- PbSi2N4 in P21/m: GFN1-xTB (tight binding) bulk modulus K 104 GPa
- HgZn5S4Se2 in Cm, +0.5% biaxial strain in the (001) plane: PBE+D3 directionally averaged hole effective mass (harmonic mean) 0.403 m0
- SnO in Pmn21: PBE+D3(BJ) theoretical energy band gap 1.3 eV [expt.: SnO (P4/nmm): band gap = 0.7 eV (indirect, approximate)]
- K2NaAlF6 in Fm-3m, +2% biaxial strain in the (111) plane: WC electron effective mass m* 0.54 m0
- InAl7P5As3 in Cm: HSE06@PBE theoretical energy band gap 2.2 eV
- LiAgPbN2 in P-4m2: GGA-PBEsol lowest optical phonon frequency at Γ (imaginary shown as negative) 23.15 1/cm
- Ga2AlN3 in Cm, +0.75% (001) biaxial strain: GGA-PBE ΔE vs. the undeformed cell 1.315 meV per atom, ⟨σ∥⟩ (tension positive) 2.557 GPa
- Rb2PdF6 in Fm-3m: GGA-PBEsol (remark: without LO-TO splitting) ω_max(Γ) 590 1/cm
- NaInBr4 in P3m1, with the lattice vectors of AgInBr4: PBE+D3(BJ) mean nearest-neighbour (NN) spacing 2.870 Å, average of the 6 shortest interatomic distances from the Na site 2.917 Å
- hexagonal Ce3Al: r²SCAN DOS within ~0.2 eV of EF 2.057 states/eV per atom, spin polarization P close to the Fermi level 43.13 %, largest single-site spin moment (m_max) 0.772 Bohr magnetons
- PbZrO3 in Amm2: LDA relative energy vs. the Pm-3m polymorph -32.43 meV per atom
- wurtzite BP: GGA-PBE ΔEf -0.5 eV per atom [expt.: BP (phase not stated): formation enthalpy = -27.6 kcal/mol (298 K, crystalline, fluorine bomb calorimetry)]